Simulation summary

Formula  Symmetry  Case  Theory  Remark  Result
wurtzite cadmium selenide  P6<sub>3</sub>mc  Pd at an interstitial site  r²SCAN+rVV10  the spin is unsure; a lower state may be missing  no. of unpaired e⁻ (charge +2) 2; no. of unpaired e⁻ (charge +1) 1; no. of unpaired e⁻ (charge 0) 0.0; on-site magnetic moment of Pd in the +2 charge state, integrated over the PAW sphere 0.89 Bohr magnetons; on-site magnetic moment of Pd in the +1 charge state, integrated over the PAW sphere 0.41 Bohr magnetons
ZrSiO4  I41/amd  vanadium (V, which isn't a vacancy) on Si's site  r²SCAN  -  no. of unpaired e⁻ (charge +1) 0.0; no. of unpaired e⁻ (charge 0) 1; no. of unpaired e⁻ (charge -1) 2; no. of unpaired e⁻ (charge -2) 3; on-site magnetic moment of V in the 0 charge state, integrated over the PAW sphere 0.89 Bohr magnetons; on-site magnetic moment of V in the -1 charge state, integrated over the PAW sphere 1.72 Bohr magnetons
GaAl<sub>3</sub>P<sub>4</sub>  P-43m  Cr dopant on an Al site, an ordered alloy  r²SCAN  -  no. of unpaired e⁻ (charge +1) 2; no. of unpaired e⁻ (charge 0) 3; no. of unpaired e⁻ (charge -1) 4; no. of unpaired e⁻ (charge -2) 5; on-site magnetic moment of Cr in the +1 charge state, integrated over the PAW sphere 2.27 Bohr magnetons; on-site magnetic moment of Cr in the 0 charge state, integrated over the PAW sphere 2.75 Bohr magnetons
GaAlSb<sub>2</sub>  P-4m2  As at an interstitial site, an ordered alloy  r²SCAN+rVV10  the spin is unsure; a lower state may be missing  no. of unpaired e⁻ (charge +1) 0.0; no. of unpaired e⁻ (charge 0) 1; no. of unpaired e⁻ (charge -1) 0.0; on-site magnetic moment of As in the 0 charge state, integrated over the PAW sphere 0.09 Bohr magnetons
α-quartz germanium dioxide  P3<sub>1</sub>21  Se dopant on an O site  r²SCAN  -  no. of unpaired e⁻ (charge +3) 1; no. of unpaired e⁻ (charge +2) 0.0; no. of unpaired e⁻ (charge +1) 1; no. of unpaired e⁻ (charge 0) 0.0
normal spinel magnesium aluminate  -  Cd dopant on an Al site  r²SCAN  -  no. of unpaired e⁻ (charge 0) 1; no. of unpaired e⁻ (charge -1) 0.0
GaAl<sub>7</sub>N<sub>8</sub>  Cm  Ar at an interstitial site, an ordered alloy  r²SCAN  the spin is unsure; a lower state may be missing  no. of unpaired e⁻ (charge +4) 2; no. of unpaired e⁻ (charge +2) 0.0; no. of unpaired e⁻ (charge +1) 1; no. of unpaired e⁻ (charge 0) 0.0; on-site magnetic moment of Ar in the +4 charge state, integrated over the PAW sphere 0.01 Bohr magnetons; on-site magnetic moment of Ar in the +1 charge state, integrated over the PAW sphere 0.11 Bohr magnetons
wurtzite beryllium oxide  -  Bi dopant on a Be site  r²SCAN  -  no. of unpaired e⁻ (charge -3) 0.0; no. of unpaired e⁻ (charge -4) 1; no. of unpaired e⁻ (charge -5) 0.0; on-site magnetic moment of Bi in the +2 charge state, integrated over the PAW sphere 0.11 Bohr magnetons; on-site magnetic moment of Bi in the 0 charge state, integrated over the PAW sphere 0.50 Bohr magnetons; on-site magnetic moment of Bi in the -2 charge state, integrated over the PAW sphere 0.47 Bohr magnetons